HSE06 on r2SCAN geometries gives a Zn atom (bonded to 2 O; to 3 O without the defect; 1.61 Å from the defect) at an O vacancy (charge 0; the missing O was bonded to 2 In and 1 Zn; nearest metals Zn at 1.6 Å, In at 1.9 Å, In at 2.5 Å, Ga at 3.0 Å and Ga at 3.5 Å) in underdense amorphous InGaZnO4 of density 4.75 g/cm³ (remark: such values missed their lab check; a learned potential made the glass) a ⁶⁷Zn C_Q of 45.8 MHz.